Task: estimate the r²SCAN result for AgSeO₂F [P2₁/m] (remark: doubtful).
Answer: direction-averaged hole mass mh (harmonic mean) 4.409 m_e

Q: What does r2SCAN+D3(BJ) give for Nb₃TeI₇ [P3m1] (uniaxial strain ∥ [112̄0]: -1.6%)?
A: The V/N is 31.9 Å3/atom.

Task: estimate the r²SCAN result for Mn₂Ti₃GaS₈ [R3̄m] (remark: not the ground state; doubtful).
Answer: K0 82 GPa

Q: What does rev-vdW-DF2 give for GaAlNBi [Pmn2₁] (biaxially strained by +2.4% in the (010) plane) (remark: doubtful)?
A: The strain-induced change in total energy is 9.588 meV/atom.

Q: What does HSE06+D3(BJ) give for C4HClN2S2 [P21/c] (at 1.5 GPa)?
A: The calculated band-gap energy is 2.27 eV.

Q: What does r2SCAN0 give for Cd2HgZn2Te5 [I-4m2]?
A: The calculated lowest direct band-gap energy E_dir is 2.329 eV.

Task: estimate the PBEsol result for BaCdO2 [P4/nmm].
Answer: formation enthalpy -1.83 eV atom⁻¹

Q: What does PBEsol give for NbMoRuCo [F4̄3m] (uniaxial strain ∥ [111]: +1.2%)?
A: The Fermi velocity averaged over the Fermi surface is 1.862 10⁵ m/s, the spin polarisation of the electronic states near the Fermi level is -29.37 %, the largest atomic spin magnetic moment is 0.427 Bohr magnetons, the magnetocrystalline anisotropy energy (MAE, easy axis positive) is -0.003 meV/atom, the magnetocrystalline anisotropy constant K (K > 0 for an easy axis) is -0.034 MJ/m³ and the strain-induced change in total energy is 0.434 meV/atom.

Q: What does TASK give for FrAgSnCl2F4 [C2] (+1.6% biaxial strain in the (001) plane)?
A: The calculated lowest direct band-gap energy E_dir is 4.376 eV.

Task: estimate the LDA result for Cs₂NaVI₆ [P3̄m1] (+3% [11̄00]/[0001] shear strain).
Answer: spin polarisation of the electronic states near the Fermi level 100 % and largest atomic spin magnetic moment 1.876 Bohr magnetons

Q: What does LDA give for Ag₂Bi₂ZrO₄Se₂ [I4/mmm]?
A: The calculated band-gap energy is 0.50 eV.

Task: estimate the HSE06 result for Ag₂FeSnS₄ [Fmm2].
Answer: largest atomic spin magnetic moment 3.429 Bohr magnetons

Q: What does PBEsol give for Ba2Sb2O7 [C2/m]?
A: The V/N is 19.8 Å3/atom.

Task: estimate the HSE06 result for CdHgZn₂S₄ [Fmm2].
Answer: mass density 5.229 g/cm^3 and average nearest-neighbor distance ⟨dNN⟩ 2.412 Å

Task: estimate the CHGNet 0.3.0 (machine-learned potential) result for TiTaO₄ [I4̄m2].
Answer: G_VRH 20.83 GPa, E_VRH 58.89 GPa, second-order elastic constant C11 267.2 GPa, second-order elastic constant C12 122.0 GPa, second-order elastic constant C13 92.54 GPa and second-order elastic constant C33 90.18 GPa

Task: estimate the GW (G0W0@PBEsol) result for tetragonal germanium disulphide [I4̄2d].
Answer: calculated band-gap energy 3.76 eV
When GeS2 (phase not stated) is measured, the band gap is 3.4 eV.